DFT results

Q: What does r²SCAN give for Mo19Si5 (Pmmm)?
A: The net spin moment is 0.00 μB per atom.

Task: estimate the r²SCAN result for tetragonal CaLaInO2 (I4mm, No. 107).
Answer: net spin moment 0.00 μB per atom